B3LYP-D4/C-PCM gives the first intermediate in the aqueous cleavage of the B-N bond of B(NH2)(OH)-NHB(NH2)2 (a cluster model of boron nitride) by water (3 further explicit waters, in pure water, associative path; at this point: adduct) a B–N distance to the leaving group of 1.492 Å.